Computed values

DFT (LDA) run on titanium monosilicide [Cmmm, orthorhombic] finished: density of states within about 0.2 eV of the Fermi energy = 0.569 states/eV per atom
PW91 run on beta-Sn-type indium(III) antimonide, (100) surface, 5.8 Å thin film finished: density of states within about 0.2 eV of the Fermi energy = 0.415 states/eV per atom
DFT-PBE run on MoMn [Cmmm, orthorhombic], (100) surface, 9.3 Å thin film finished: density of states within about 0.2 eV of the Fermi energy = 0.991 states/eV per atom, degree of spin polarisation around EF = -2.56 %, maximum atom-resolved spin moment = 3.568 Bohr magnetons
DFT-PBEsol run on Ruddlesden-Popper Ba2RuO4 finished: density of states within about 0.2 eV of the Fermi energy = 0.560 states/eV per atom
DFT (LDA) run on cobalt aluminide [R-3m, rhombohedral], (11-20) surface, 9.4 Å thin film finished: density of states within about 0.2 eV of the Fermi energy = 1.053 states/eV per atom, degree of spin polarisation around EF = -40.32 %, maximum atom-resolved spin moment = 0.987 Bohr magnetons
DFT-PBE run on NiSi [Pmmn], (010) surface, 11.4 Å film finished: density of states within about 0.2 eV of the Fermi energy = 0.365 states/eV per atom
DFT-r2SCAN run on pyrite-type cobalt ditelluride, (110) surface, 6.7 Å thin film finished: density of states within about 0.2 eV of the Fermi energy = 0.731 states/eV per atom
DFT-PBE run on palladium ditelluride [P-3m1, trigonal], (10-10) surface, 17.7 Å thin film finished: density of states within about 0.2 eV of the Fermi energy = 0.433 states/eV per atom
DFT-PBEsol run on B2 ruthenium aluminide [Pm-3m, cubic], (110) surface, 8.5 Å thin film finished: density of states within about 0.2 eV of the Fermi energy = 0.883 states/eV per atom
DFT-PBEsol run on C54 TiSi2 [Fddd], (001) surface, 17.0 Å film finished: density of states within about 0.2 eV of the Fermi energy = 0.501 states/eV per atom
DFT-PBEsol run on PdAsSe, (110)-oriented film, about 9 Å thick, with tellurium in place of the outermost selenium finished: density of states within about 0.2 eV of the Fermi energy = 0.472 states/eV per atom
AM05 run on GeAs [I4mm] finished: density of states within about 0.2 eV of the Fermi energy = 0.275 states/eV per atom, ⟨vF⟩ = 12.86 10⁵ m/s
DFT-PBE run on Cs4NF [C2/m, monoclinic], (010) surface, 6.8 Å thin film finished: density of states within about 0.2 eV of the Fermi energy = 0.972 states/eV per atom
DFT (LDA) run on PtNiGe2 [P2_1/m, monoclinic] finished: density of states within about 0.2 eV of the Fermi energy = 0.353 states/eV per atom
DFT-PBE run on AuCuSnBi [P3m1, trigonal], (11-20) surface, 8.9 Å thin film finished: density of states within about 0.2 eV of the Fermi energy = 0.467 states/eV per atom
DFT-PBE run on CoPtSi4 [R-3m] finished: density of states within about 0.2 eV of the Fermi energy = 0.195 states/eV per atom
DFT-PBE run on CsCl-type LiAg [Pm-3m, cubic] finished: density of states within about 0.2 eV of the Fermi energy = 0.291 states/eV per atom, ⟨vF⟩ = 8.930 10⁵ m/s
DFT-PBEsol run on ZrTiCoSi2 [I-4m2, tetragonal] finished: density of states within about 0.2 eV of the Fermi energy = 0.942 states/eV per atom, degree of spin polarisation around EF = 34.03 %, maximum atom-resolved spin moment = 0.655 Bohr magnetons
r2SCAN+D3(BJ)-ATM run on 1T-TiSe2 [P-3m1], sheet, 1 layer finished: density of states within about 0.2 eV of the Fermi energy = 0.190 states/eV per atom
DFT-PBEsol run on LaRhGe3 [I4mm, tetragonal], (100) surface, 6.6 Å thin film finished: density of states within about 0.2 eV of the Fermi energy = 0.370 states/eV per atom
DFT-PBEsol run on WAlN2 [P3m1], (11-20) surface, 4.5 Å film finished: density of states within about 0.2 eV of the Fermi energy = 0.249 states/eV per atom
DFT-PBEsol run on L12 Fe3Pt, (111) surface, 4.2 Å thin film finished: density of states within about 0.2 eV of the Fermi energy = 1.251 states/eV per atom, degree of spin polarisation around EF = -59.82 %, maximum atom-resolved spin moment = 2.795 Bohr magnetons
DFT (LDA) run on hcp yttrium finished: density of states within about 0.2 eV of the Fermi energy = 1.997 states/eV per atom, ⟨vF⟩ = 2.619 10⁵ m/s
DFT (LDA) run on 4H-Cu [P63/mmc], (10-10) surface, 6.7 Å film (remark: doubtful: the k-mesh, or the interpolation on it, may be too coarse) finished: density of states within about 0.2 eV of the Fermi energy = 0.375 states/eV per atom
DFT-PBEsol run on γ-MoC [P-6m2], (11-20) surface, 4.3 Å film finished: density of states within about 0.2 eV of the Fermi energy = 0.712 states/eV per atom
DFT-PBEsol run on HfZrN [Pmn2_1, orthorhombic], (100) surface, 4.9 Å thin film finished: density of states within about 0.2 eV of the Fermi energy = 0.921 states/eV per atom
DFT-r2SCAN run on Ta2VC3 [Immm, orthorhombic], (010) surface, 8.7 Å thin film finished: density of states within about 0.2 eV of the Fermi energy = 0.343 states/eV per atom
DFT-r2SCAN run on PdTeSe [P21/c], (010) surface, 12.8 Å film finished: density of states within about 0.2 eV of the Fermi energy = 0.595 states/eV per atom
optB88-vdW run on WTiO4 [P2_1/c, monoclinic], (001) surface, 7.5 Å thin film finished: density of states within about 0.2 eV of the Fermi energy = 0.419 states/eV per atom
DFT-PBEsol run on BaMg2, (10-10)-oriented film, about 11 Å thick, with sodium in place of the outermost magnesium finished: density of states within about 0.2 eV of the Fermi energy = 1.017 states/eV per atom
DFT-PBE run on hcp cobalt, (0001) surface, 12.1 Å thin film finished: density of states within about 0.2 eV of the Fermi energy = 0.833 states/eV per atom, degree of spin polarisation around EF = -64.39 %, maximum atom-resolved spin moment = 1.808 Bohr magnetons
DFT-PBE run on GaAlNP [R3m, rhombohedral] finished: density of states within about 0.2 eV of the Fermi energy = 0.157 states/eV per atom, ⟨vF⟩ = 4.752 10⁵ m/s